Computed values

With r²SCAN+rVV10, we obtain for a (001) SrTiO$_3$/SrHfO$_3$ perovskite SL (1 and 3 cation planes in turn, stress-free) (remark: not checked against measurements) a total energy relative to the perovskite end members (0.25 SrTiO$_3$ + 0.75 SrHfO$_3$) of 40.9 meV per formula unit.